Calculated properties

## InThMo2N5 [R3]
r2SCAN results
calculated band gap: 0.0 eV

## Cd2O(OH)F [C2/m, monoclinic]
r2SCAN+rVV10 results
calculated band gap: 0.6 eV

## MnTiIrO6 [P42nm]
r2SCAN+U results
calculated band gap: 0.2 eV

## BiCuTiO4 [Pca21]
r2SCAN+rVV10 results
calculated band gap: 2.0 eV

## Be2AlPN4 [I-42m, tetragonal]
r2SCANh results
calculated band gap: 4.9 eV

## Ac4Ni3Pt2Hf5Ge4As2F10 [R3m]
HSE06 results
calculated band gap: 0.3 eV

## Cs4Cu3AuTe14Se2 [P1, triclinic]
DD-r2SCANH with spin-orbit coupling results
calculated band gap: 1.0 eV

## Ba2SmMgN3 [P4/mmm]
r2SCAN results
remark: 4f levels left out
calculated band gap: 0.4 eV